Simulation summary

We ran DFT-r2SCAN on Pt2PdNi5 [R3m] and found that its N(E) within ~0.4 eV of EF is 0.945 states/eV per atom, its spin polarization near the Fermi level is -65.66 % and its maximum site-projected spin moment is 0.959 Bohr magnetons.